Simulation summary

crystal; symmetry; theory; remark; formation energy [eV per atom]
intermetallic WPt4Ir3; #139; DFT-HSE06; doubtful: it includes the strain energy of another functional's geometry; -0.06
Pd2Te; P63/mmc; RPA@r2SCAN; -; -0.24
Ca3Li4In2; C2/m; vdW-DF; doubtful: it includes the strain energy of another functional's geometry; -0.26
LaAgO; P4/nmm; DFT-r2SCAN; -; -2.17